We ran TASK on orthorhombic ordered Ga₀.₇₅Al₀.₂₅As₀.₅Sb₀.₅ [Pmm2] (-0.8% biaxial strain in the (100) plane) and found that its computed smallest valence-to-conduction band gap at the same k-point is 1.050 eV.

When InAl2N3 [Imm2] (+1.2% biaxial strain in the (001) plane) is calculated with DFT-HSE06, the computed smallest valence-to-conduction band gap at the same k-point is 2.985 eV.

When CsRb2MgBr5 [Immm] (-1.5% biaxial strain in the (100) plane) is calculated with mBEEF, the computed smallest valence-to-conduction band gap at the same k-point is 4.716 eV.

We ran PBE0 on rhombohedral CaGeO₃ [R-3] and found that its computed smallest valence-to-conduction band gap at the same k-point is 6.958 eV.